When the (001) surface of RuNi5 (Pmmn) (10.0 Å film) is calculated with r2SCAN meta-GGA, the density of states within about 0.2 eV of the Fermi energy is 0.819 states/eV per atom, the electron spin polarization in an energy window around E_F is -65.13 % and the maximum local spin moment is 2.108 μB.
We ran optB88-vdW on the (010) surface of Ag2Cu3In (Cm) (4.6 Å film) and found that its density of states within about 0.2 eV of the Fermi energy is 0.311 states/eV per atom.
When CsLiAg2Br4 (I222) is calculated with DFT (PBEsol), the computed band gap E_g is 1.94 eV.
When Er on the In site (6-fold site) in rhombohedral In$_{3}$Se$_{4}$ (indium selenide) (R$\bar{3}$m) (1-in-12 replacement) is calculated with rVV10, the electron spin polarization in an energy window around E_F is -37.70 %, the total magnetic moment per cell is 2.62 μB and the maximum local spin moment is 2.570 μB.
When a RuPtNi2(100) slab (I-4m2) (slab thickness = 7.3 Å) is calculated with DFT-LDA (remark: doubtful: it includes the strain energy of another functional's geometry), the γ_surf is 2.92 J/m².
When Sc2Pd4ZnIn (R-3m) is calculated with r2SCAN meta-GGA, the unit-cell edge length a is 4.540 Å, the c is 22.33 Å, the density ρ is 8.696 g/cm^3, the average distance from each atom to its closest neighbor is 2.711 Å and the minimum nearest-neighbour distance is 2.690 Å.
When a (100) film of CsAgBr2 (about 10 Å thick, with Cu for the outermost Ag) is calculated with HSE06 hybrid DFT, the electron affinity is 2.46 eV.
When a neutral Al vacancy in Ti4Al3 (Cmmm) (28-atom cell) is calculated with DFT-LDA, the density of states within about 0.4 eV of the Fermi energy is 0.821 states/eV per atom.
We ran SevenNet-l3i5 (machine-learned potential) on AuCoS2 (P6_3/mmc) and found that its lowest zone-centre optic mode frequency (negative when imaginary) is 43.44 1/cm.
When Sc2Co3In (P6_3/mmc) is calculated with PBEsol+DMFT, the largest persistent d-electron local moment in the paramagnet is 0.401 μB, the maximum equal-time d-shell moment is 1.486 μB and the quasiparticle mass enhancement factor m*/m_b is 1.617.
We ran DFT (PBEsol) on Vac_{V}^0 (6-fold site) in Ti2V11 (R-3m) (supercell size: 52 atoms) and found that its density of states within about 0.4 eV of the Fermi energy is 1.320 states/eV per atom.
We ran HSEsol on a Sr2ScBiO6(11-20) slab (R-3) (slab thickness = 11.6 Å) and found that its ionisation energy is 6.96 eV.